Computed values

compound; case; functional; remark; result
(2×1)-reconstructed Si0.5Ge0.5(100) surface with each dimer atom terminated by one hydrogen atom; "etch step (*Si)GeH3 → *SiH + GeH2(g) (GeH2 leaving; once the site has reacted with 2 H2), cleaving the 1.53 and 2.39 Å bonds of the Ge initially bound to H (1.53, 1.53, 1.54 Å) and Si (2.39 Å), 1.22 nm² slab cell"; r2SCAN+rVV10; "its k-points omit Γ, so the gap may be too wide; one random arrangement of the alloy; the saddle covers only part of the step"; calculated energy gap Eg of the thin slab with its surface states at the transition state 1.79 eV
adsorbate-free monoclinic ZrO2(-111); etch step CH2F2(g) → CH2F (on 1 O) + F (on 1 Zr) (CH2F2 breaking its C-F bond), simulation box with 1.33 nm² in-plane area; HSE06-D3(BJ)//r2SCAN+rVV10; -; "calculated initial thin-slab band gap including surface states 5.25 eV; highest occupied orbital energy of the initial slab on the absolute vacuum scale -7.57 eV; position of the slab's lowest empty level prior to reaction, with the vacuum level set to zero -2.32 eV; calculated energy gap Eg of the thin slab with its surface states at the transition state 4.92 eV; calculated HOMO–LUMO gap of the thin slab with the reaction products adsorbed, including surface states 5.25 eV"
β-Si3N4(0001) with 6.0 NH2 and 6.0 NH per nm²; reaction N-H* + SiH2Cl2 → N-SiHCl2* + H2 (first ligand exchange), 1.50 nm² cell; HSE06-D3(BJ)//r2SCAN+rVV10; -; "calculated band gap of the thin slab before the reaction step (surface states included) 4.14 eV; top of the slab's occupied states referenced to vacuum before the step -4.87 eV; slab ε_LUMO referenced to the vacuum level (before reaction) -0.73 eV"
H-covered AlN(0001); neutral In atom on Al's site, H on three top atoms in four, 1.00 nm² cell; HSE06-D3(BJ)//r2SCAN+rVV10; "includes a rearrangement of the surface; its k-points omit Γ, so the gap may be too wide"; "calculated gap of the thin slab with its surface states (with In in the third atomic layer) 4.63 eV; highest occupied level of the slab (with In in the third atomic layer, relative to vacuum) -8.53 eV; lowest unoccupied level of the slab (with In in the third atomic layer, relative to vacuum) -3.90 eV; calculated gap of the thin slab with its surface states (with In in the fifth atomic layer) 4.61 eV; highest occupied level of the slab (with In in the fifth atomic layer, relative to vacuum) -8.61 eV; lowest unoccupied level of the slab (with In in the fifth atomic layer, relative to vacuum) -3.99 eV"
OH-terminated amorphous SiO2 (4.1 OH nm⁻²); etch step (*O)3SiF + CH3F(g) → (*O)2SiF2 + *OCH3 (CH3F breaking the Si-O back bond), Si center, neighbors before reaction F (1.58 Å), O (1.60 Å), O (1.61 Å) and O (1.63 Å), scission of the 1.63 Å bond, 1.45 nm² cell; HSE06-D3(BJ)//r2SCAN+rVV10; "one patch of a glass that a learned potential made; one site of one small amorphous model; the reference surface relaxed to a lower form; the surface is metastable, as it has a lower form"; "calculated initial thin-slab band gap including surface states 7.35 eV; highest occupied orbital energy of the initial slab on the absolute vacuum scale -9.27 eV; position of the slab's lowest empty level prior to reaction, with the vacuum level set to zero -1.92 eV; calculated energy gap Eg of the thin slab with its surface states at the transition state 3.96 eV; calculated HOMO–LUMO gap of the thin slab with the reaction products adsorbed, including surface states 7.17 eV"
Si(100)-(2×1), with one F on each dimer atom; "etch step (*Si)SnF3 + *Si-F → *Si + *Si + SnF4(g) (SnF4 leaving, with a neighbour's F; once the site has reacted with 2 F2; Sn in place of the reacting Si atom), 1.18 nm² cell"; HSE06-D3(BJ)//r2SCAN+rVV10; "its k-points omit Γ, so the gap may be too wide; may include the relief of strain in an etched pit"; "calculated electronic gap of the thin product slab (surface states included, no gas-phase products present) 1.33 eV; vacuum-referenced energy of the slab's highest occupied state after reaction and desorption of any volatile product -7.04 eV; E_LUMO of the reacted slab (E_vac = 0, any gas product removed) -5.71 eV"
bare GaN(10-10) slab; etch step COF2(g) → COF (on 1 Ga and 1 N) + F (on 1 Ga) (COF2 breaking its C-F bond), simulation box with 0.99 nm² in-plane area; HSE06-D3(BJ)//r2SCAN+rVV10; -; "calculated initial thin-slab band gap including surface states 2.82 eV; highest occupied orbital energy of the initial slab on the absolute vacuum scale -6.32 eV; position of the slab's lowest empty level prior to reaction, with the vacuum level set to zero -3.50 eV; calculated HOMO–LUMO gap of the thin slab with the reaction products adsorbed, including surface states 2.66 eV"
Ge(100)-(2×1), with one H on each dimer atom; etch step (*Ge)2(*GeH)GeF + HF(g) + NH3(g) → (*Ge)(*GeH)GeF2 + *GeH + NH3(g) (HF breaking the Ge-Ge back bond, with NH3 as the proton's relay), 1.28 nm² cell; HSE06-D3(BJ)//r2SCAN+rVV10; its k-points omit Γ, so the gap may be too wide; "calculated initial thin-slab band gap including surface states 1.75 eV; highest occupied orbital energy of the initial slab on the absolute vacuum scale -5.42 eV; position of the slab's lowest empty level prior to reaction, with the vacuum level set to zero -3.67 eV; calculated electronic gap of the thin product slab (surface states included, no gas-phase products present) 1.78 eV; vacuum-referenced energy of the slab's highest occupied state after reaction and desorption of any volatile product -5.67 eV; E_LUMO of the reacted slab (E_vac = 0, any gas product removed) -3.89 eV"
amorphous Al2O3 with a surface F coverage of 7.2 nm⁻²; etch step *AlF2 + *O + HF(g) + H2O(g) → *AlF2-F + *O-H + H2O(g) (HF splitting its H-F bond over AlF2 and O, with H2O as the proton's relay), initial bond lengths of the site's one Al: Al–F 1.65 and 1.72 Å, Al–O 1.79 and 1.82 Å, 1.11 nm² surface cell; HSE06-D3(BJ)//r2SCAN+rVV10; "one patch of a glass that a learned potential made; one site of one small amorphous model; other bonds change too; the surface is metastable, as it has a lower form"; "calculated electronic gap of the thin product slab (surface states included, no gas-phase products present) 5.63 eV; vacuum-referenced energy of the slab's highest occupied state after reaction and desorption of any volatile product -9.41 eV; E_LUMO of the reacted slab (E_vac = 0, any gas product removed) -3.78 eV"
Si2N2O (amorphous, surface groups per nm²: 1.7 NH2, 3.4 OH, 3.4 NH); "etch step (*NH)(*O)SiF2 + H2O(g) → (*O)SiF2(OH) + *NH2 (H2O breaking the Si-N back bond; once the site has reacted with 1 HF), at the Si that starts bonded to F at 1.58, F at 1.60, O at 1.62 and N at 1.68 Å, whose 1.68 Å bond breaks, 1.18 nm² cell"; HSE06-D3(BJ)//r2SCAN+rVV10; "one patch of a glass that a learned potential made; one site of one small amorphous model; the surface is metastable, as it has a lower form"; "calculated initial thin-slab band gap including surface states 5.14 eV; highest occupied orbital energy of the initial slab on the absolute vacuum scale -6.16 eV; position of the slab's lowest empty level prior to reaction, with the vacuum level set to zero -1.03 eV"
OH-terminated amorphous Ta2O5 (4.7 OH nm⁻²); reaction O-H* + HfCl4 → O-HfCl3* + HCl (first ligand exchange), simulation box cross-sectional area: 1.27 nm2; HSE06-D3(BJ)//r2SCAN+rVV10; one patch of a glass that a learned potential made; "calculated band gap of the thin slab before the reaction step (surface states included) 4.80 eV; top of the slab's occupied states referenced to vacuum before the step -7.42 eV; slab ε_LUMO referenced to the vacuum level (before reaction) -2.62 eV; calculated band gap Eg of the thin slab with surface states at the transition-state geometry 4.20 eV"
H-covered Si(001)-2×1; neutral Bi atom on Si's site, 2.36 nm² cell; HSE06-D3(BJ)//r2SCAN+rVV10; "its electronic state is in doubt; its k-points omit Γ, so the gap may be too wide"; "calculated gap of the thin slab with its surface states (with Bi in the third atomic layer (under a dimer row)) 0.17 eV; highest occupied level of the slab (with Bi in the third atomic layer (under a dimer row), relative to vacuum) -3.63 eV; lowest unoccupied level of the slab (with Bi in the third atomic layer (under a dimer row), relative to vacuum) -3.47 eV; calculated gap of the thin slab with its surface states (with Bi in the fourth atomic layer (between the dimer rows)) 0.19 eV; highest occupied level of the slab (with Bi in the fourth atomic layer (between the dimer rows), relative to vacuum) -3.65 eV; lowest unoccupied level of the slab (with Bi in the fourth atomic layer (between the dimer rows), relative to vacuum) -3.46 eV"
clean Si(001)-2×1, strained by −3.0% in its plane; neutral C atom on Si's site, simulation box cross-sectional area: 2.22 nm2; r2SCAN+rVV10; its k-points omit Γ, so the gap may be too wide; "calculated gap of the thin slab with its surface states (with C in the third atomic layer (between the dimer rows)) 0.67 eV; calculated gap of the thin slab with its surface states (with C in the fourth atomic layer (between the dimer rows)) 0.67 eV"
hydrogen-terminated 4H-SiC(000-1) surface; neutral N atom on Si's site, simulation box cross-sectional area: 0.98 nm2; HSE06-D3(BJ)//r2SCAN+rVV10; "includes a rearrangement of the surface; its k-points omit Γ, so the gap may be too wide; the dopant has lost some of that site's bonds"; "calculated gap of the thin slab with its surface states (with N in the second atomic layer) 2.04 eV; highest occupied level of the slab (with N in the second atomic layer, relative to vacuum) -3.58 eV; lowest unoccupied level of the slab (with N in the second atomic layer, relative to vacuum) -1.54 eV; calculated gap of the thin slab with its surface states (with N in the fourth atomic layer) 1.81 eV; highest occupied level of the slab (with N in the fourth atomic layer, relative to vacuum) -3.60 eV; lowest unoccupied level of the slab (with N in the fourth atomic layer, relative to vacuum) -1.79 eV"